First-principles data

With DFT (r2SCAN), we obtain for KLiHgAs [R3m] (remark: doubtful) a mean nearest-neighbor separation of 2.879 Å.
With DFT (PBEsol), we obtain for Ta₂Mo₅ [I4/mmm] a bulk modulus B0 of 261 GPa.
Calculations on Ta2Ni3 [P4/nmm] (-1% biaxial strain in the (001) plane) with DFT (r2SCAN) yield a calculated Eg of 0.00 eV.
Calculations on aluminum phosphate (AlPO₄) [Cmcm] with DFT (LDA) yield a calculated Eg of 5.20 eV. As measured, AlPO4 (phase not stated) has an optical gap of 8.1 eV.
With PBEsol+DMFT, we obtain for VMn₂Ge [P4/mmm] (+2.4% biaxial strain in (100), no Poisson relaxation) a calculated Eg of 0.00 eV.
With r²SCAN+rVV10, we obtain for CdTiN₂ [P3m1] (fixed ZnTiN₂ cell) (remark: doubtful) an electron effective mass m* of 0.99 m0.
Calculations on AgAuCu₃In [P3m1] with OFR2 yield a calculated Eg of 0.00 eV.
With SOGGA, we obtain for ordered YAs₀.₅Sb₀.₅ [P3m1] a density of states within about 0.4 eV of the Fermi energy of 0.211 states/eV per atom.
Calculations on Nb₂TaSiGe₅ [C2] with LAK yield a density of states within about 0.2 eV of the Fermi energy of 0.344 states/eV per atom.
Calculations on HfSn₂Te₆ [C2/m] (-1.5% [001] uniaxial strain, lateral dimensions fixed) with DFT (LDA) (remark: doubtful) yield a density of states within about 0.2 eV of the Fermi energy of 0.530 states/eV per atom.
With MACE-MPA-0 (machine-learned potential), we obtain for Hf₄CN₂ [P1̄] a V/N of 13.6 Å³ per atom.
Calculations on ordered PbCdS₁.₅Se₀.₅ [R3m] with DFT (r2SCAN) (remark: doubtful: it includes the strain energy of another functional's geometry) yield a formation energy from the elements of -0.66 eV per atom.
With DFT (r2SCAN), we obtain for Zr₃NbC₂N₂ [R3̄m] a V/N of 12.1 Å³ per atom.
Calculations on BeHgGe₂As₄ [Fmm2] with DFT (LDA) yield a density of states within about 0.4 eV of the Fermi energy of 0.132 states/eV per atom.
Calculations on W₃ZrS₆Te₂ [Imm2] (+2% [001] uniaxial strain, lateral dimensions fixed) with r²SCAN+D3(BJ) yield a density of states within about 0.4 eV of the Fermi energy of 0.366 states/eV per atom, a ΔE vs. the undeformed cell of 4.407 meV atom⁻¹ and a tension-positive uniaxial stress of 3.385 GPa.
With MACE-MPA-0+D3(BJ) (machine-learned potential), we obtain for Cu2CdIn2Se5 [Cm] a formation energy from the elements of -0.43 eV per atom.